Calculated properties

baddeleyite-type HfO2, carbon-on-hafnium substitution, charge -4, C relaxed off the site, like an interstitial beside a vacancy, no free-carrier scattering, 1e20 defects/cm³, averaged over directions by PBEsol (partly with r2SCAN force constants) + T-matrix and Boltzmann transport (remark: the same calculation in r2SCAN missed its lab check on dopants that give free carriers; the defect's scattering is probably a little low; the host's anharmonic force constants fit less well than usual) => lattice thermal conductivity at 200 K 11.2 W/(m K), lattice thermal conductivity at 400 K 6.78 W/(m K), lattice thermal conductivity at 600 K 5.05 W/(m K)
bare RuAl(110), C atom (bonded to 3 H and N; one of 6 alike) of intact adsorbed SiH(NMe2)3, coverage 1.00 per nm² by r2SCAN on r2SCAN+rVV10 geometries (remark: at best metastable, as a reacted form is lower) => Bader charge of C (ground state) 0.24 e, range of the initial-state C 1s shifts over the like atoms (highest less lowest) 0.23 eV
adatom of W on free-standing monolayer WS2 (2H) under 2% biaxial compression by dielectric-dependent range-separated hybrid r2SCAN => most stable charge with Fermi level in mid gap 0.00 e, highest stable charge 1 e, lowest stable charge -1 e
loss of F⁺ from gas-phase ZnF(OH)⁺ leaving neutral Zn(OH) by ωB97M-V//ωB97X-D3(BJ) (remark: not checked against measurements) => dissociation energy at 0 K 11.32 eV
isolated neutral Cl–Rh diatomic system, lowest electronic state found, positive if the Rh end is positive by scalar-relativistic r2SCAN => dipole moment (2 Å apart) 3.41 D
hydroxylated (-111) surface of monoclinic ZrO2, with 4.5 bridging OH groups per nm², tricarbonyl(trimethylenemethane)ruthenium adsorbed on a full inhibitor layer of acetic acid (bound by AcOH + OH* → C2H3O2* + H2O; 4.5 per nm²), less one molecule per cell,, 1.33 nm² cell, gas at 10 Pa by transition-state theory on HSE06-D3(BJ)//r2SCAN+rVV10 (remark: not checked against measurements; with estimated vibrations) => log10 of the equilibrium fractional coverage by the intact molecule, ignoring reactions (250 °C) -4.8
Hacac/Ir(211) adsorption system, Hacac: acetylacetone (enol) by rev-vdW-DF2 (remark: this method missed its lab check) => adsorption energy (negative if bound) -2.29 eV, formation energy (against CH4(g), H2O(g) and H2(g)) 3.01 eV
gas-phase dissociative electron attachment e⁻ + PHMe2 → PMe2 + H⁻ by B2GP-PLYP-D3(BJ)//ωB97X-D3(BJ) (remark: not checked against measurements) => thermochemical threshold energy at 0 K 2.77 eV
6.25 cat.% Al + 3.12 cat.% Ge co-doped tetragonal Hf0.5Zr0.5O2 (P42/nmc) with compensating O vacancies on 1.56% of O sites, stress-free, one quasi-random Zr15Hf14Al2GeO63 cell by r2SCAN+rVV10 (remark: the tetragonal cell is distorted, and is tetragonal only on average) => volume per cation site 33.14 Å³
SiOCH, modeled as methylated amorphous SiO2 with 2.8 Si-CH3 and 1.4 OH per nm², dicarbonyl(cyclopentadienyl)(ethyl)ruthenium adsorbed on a full inhibitor layer of acetic acid (bound by AcOH + OH* → C2H3O2* + H2O; 0.7 per nm²), 1.45 nm² cell by transition-state theory on HSE06-D3(BJ)//r2SCAN+rVV10 (remark: not checked against measurements; one patch of a glass that a learned potential made; the slab may have a lower form; with estimated vibrations) => log10 of the rate constant of molecular desorption in s⁻¹ (150 °C) 11.3, log10 of the rate constant of molecular desorption in s⁻¹ (250 °C) 12.6
cyclo[C(CCH)CHCH(O)CHCH]* → cyclo[C(CC)CHCH(O)CHCH]* + H* on Ru(10-11) by harmonic transition-state theory on rev-vdW-DF2 (remark: this method missed its lab check on barriers) => log10 of the forward rate constant in s⁻¹ (200 °C) 6.7, log10 of the forward rate constant in s⁻¹ (300 °C) 7.9, log10 of the forward rate constant in s⁻¹ (400 °C) 8.7, log10 of the backward rate constant in s⁻¹ (300 °C, per site at unit coverages) 6.1
4H-SiC (#186), boron-on-silicon substitution complexed with a boron-on-silicon substitution, 4H polytype, charge -1, spin 1/2, on the hexagonal site of Si and the hexagonal site of Si, about C1 symmetry, nucleus: C with 4 Si at 1.88 to 1.89 Å, 2.96 Å from the atom with the most spin by PBEsol on HSE06 geometries => isotropic ¹³C hyperfine coupling a 11.0 MHz, axial ¹³C hyperfine coupling b (A∥ = a + 2b) 4.09 MHz, net spin on the atom (in its Voronoi cell) 0.038 electrons
gaseous Zn(O2CH)2, name: bis(formato)zinc by binary-encounter-Bethe (BEB) theory on Hartree-Fock orbitals with an ωB97M-V threshold (remark: not checked against measurements) => electron-impact ionization rate coefficient (Maxwellian electrons, kT = 2 eV) 9e-17 m³/s, electron-impact ionization rate coefficient (Maxwellian electrons, kT = 3 eV) 9.8e-16 m³/s, electron-impact ionization rate coefficient (Maxwellian electrons, kT = 5 eV) 8.2e-15 m³/s, electron-impact ionization rate coefficient (Maxwellian electrons, kT = 10 eV) 5.4e-14 m³/s
GaN:Si (P6₃mc) with [Si] = 6.1×10²⁰ cm⁻³ (1.39% of N sites), periodic array of neutral dopants, at the undoped r2SCAN lattice, no spin-orbit coupling by LAK on r2SCAN geometries (remark: not checked against measurements) => shift of the conduction band edge on doping (aligned at the host's cores) 0.064 eV, spectral weight kept by the conduction band edge 96 %, share of the conduction band edge on Si 0.5 %, spin splitting of the conduction band edge (minority minus majority) 0.009 eV
GaN, chromium-on-gallium substitution, net spin 2 μB at charge +1 and 3 μB at charge 0 by HSE06 hybrid DFT => transition level above valence band (+1/0) 2.02 eV, transition level below conduction band (+1/0) 1.20 eV
Si–O scission (cluster: Si(CH3)(OH)2-OH, model for: low-k OSG, etchant: HF, solvent: water), 3 further explicit waters, etchant at 1 mol/L, associative path by DLPNO-CCSD(T)/CBS//B3LYP-D4 plus ωB97M-V/SMD solvation (remark: this method missed its lab check; in ωB97M-V/SMD it lies below a neighboring minimum, so is no barrier from that side) => Gibbs energy of the second transition state relative to the separated reactants (2 H transfers, 25 °C) 73.6 kJ/mol, Gibbs energy of the third transition state relative to the separated reactants (Si-O breaks, 25 °C) 26.5 kJ/mol
gas-phase ion-pair formation e⁻ + ZnHPh → ZnPh⁺ + H⁻ + e⁻ by PBE0-D3(BJ)//ωB97X-D3(BJ) (remark: not checked against measurements) => thermochemical threshold energy at 0 K 9.73 eV
clean amorphous InGaZnO4, intact adsorbed ZnCl2, coverage 0.86 per nm² by r2SCAN on r2SCAN+rVV10 geometries (remark: one small patch, and a learned potential made the glass) => shift of the vacuum level by the adsorbate (relative to the adsorbate-free surface) -0.04 eV
SiH3OCH(CH2N(CH3)2)(CH3) on a (111)-oriented Ni surface by r2SCAN+rVV10//rev-vdW-DF2 (remark: the same calculation in rev-vdW-DF2 missed its lab check) => adsorption energy (negative if bound) -0.89 eV, formation energy (against CH4(g), NH3(g), H2O(g), SiH4(g) and H2(g)) 3.48 eV
gas-phase DEA reaction SiI2 + e⁻ → SiI⁻ + I by PBE0-D3(BJ)//ωB97X-D3(BJ) (remark: not checked against measurements) => thermochemical threshold energy at 0 K 1.31 eV
gaseous HfF4(thf)⁻, doublet, anion of: tetrafluoro(tetrahydrofuran)hafnium by ωB97X-D3(BJ) (remark: the ion is at best metastable) => Hirshfeld charge on the Hf atom 0.35 e, least positive Hirshfeld charge on one F atom -0.36 e, most positive Hirshfeld charge on one F atom -0.34 e, Hirshfeld charge on the tetrahydrofuran ligand 0.03 e, Hirshfeld spin population on the Hf atom 0.93, Hirshfeld spin population on each F atom 0.01
surface reaction MoO(OH)_ads → MoO2_ads + H_ads on single-crystal Mo(321) by RPBE//rev-vdW-DF2 => activation barrier from the adsorbed reactant 0.51 eV
atomic S adsorbed on bare CoSi2(111), ending in a Si-Co-Si trilayer, coverage 0.91 per nm² by r2SCAN+rVV10 (remark: a bond of the surface opens) => net Bader charge on the adsorbate -1.21 e, work function change on adsorption -0.09 eV, magnitude of the adsorbate's Hirshfeld spin moment 0.00 μB
elementary step Rh(CH2CHCH2)3* + O* → Rh(CH2CHCH2)2(CH2CHCH)* + OH* on Rh(211) by RPBE//rev-vdW-DF2 (remark: this method puts whole depositions too far uphill) => reaction energy (each species adsorbed separately) -0.50 eV
gas-phase reaction SnMe3(SiH3) → SnMe2(SiH3) + Me by ωB97M(2)//PBE0-D3(BJ) => bond dissociation enthalpy at 298 K 290.2 kJ/mol
gaseous WO2Cl2, name: dichlorodioxotungsten by ωB97M-V//ωB97X-D3(BJ) => change in the cation's energy on relaxing from the neutral's geometry -0.29 eV, change in the anion's energy on relaxing from the neutral's geometry -0.64 eV
a bilayer of α-In2Se3 (fourfold side down) midway between AbBcA BaAcB and AbBcA CbBaC stacking, sites lettered from the bottom, anions in capitals by rev-vdW-DF2 in Quantum ESPRESSO on VASP's geometries (remark: not checked against measurements; rough, as the gap is nearly or fully closed; a layer's own planes slip at some shifts, so it may keep its form only by symmetry; sensitive to the choice of valence shells) => energy relative to AbBcA BaAcB stacking 18.95 meV per unit cell
one Mo atom on free-standing graphene with a divacancy whose 4 rim atoms are alternately substituted by N and O, at the transition state for passing through by r2SCAN+rVV10 (remark: the spin state depends on the k-mesh) => Hirshfeld moment of Mo 3.16 μB, net spin moment 4 μB
first intermediate on the aqueous Si–N cleavage pathway for H3PO4-assisted water attack on the silicon nitride cluster Si(NH2)2F-NHSiH3, 3 further explicit waters, etchant at 1 mol/L, associative path; at this point: adduct by B3LYP-D4/C-PCM => Si-N distance (bond to the leaving group) 1.735 Å, Si-O distance (new bond) 1.788 Å, angle between the new bond and the bond to the leaving group 93 degrees
the gas-phase ion-pair formation e⁻ + RhF(OH) → Rh(OH)⁺ + F⁻ + e⁻ by ωB97M-V//ωB97X-D3(BJ) (remark: not checked against measurements; a ground state's spin is unsure) => thermochemical threshold energy at 0 K 9.40 eV
a 6-atom Ag cluster on graphene, lowest form found, unreacted with the surface by DFT (PBEsol) (remark: the same calculation in r2SCAN+rVV10 missed its lab check) => binding energy per atom against isolated adatoms (positive if bound) 1.59 eV, energy to detach one atom as an isolated adatom 2.37 eV, energy per atom relative to the bulk metal 1.40 eV, binding energy per atom against free atoms (positive if bound) 1.69 eV, energy to split into adsorbed clusters of 4 and 2 atoms 2.00 eV, energy to split into adsorbed clusters of 3 and 3 atoms 2.62 eV
the gas-phase dissociative ionization e⁻ + AlCl2(NMe2) → AlCl2 + NMe2⁺ + 2 e⁻ by CCSD(T)//ωB97X-D3(BJ) (remark: not checked against measurements; a ground state's spin is unsure; the ion is taken intact, though it has a lower isomer) => thermochemical threshold energy at 0 K 13.02 eV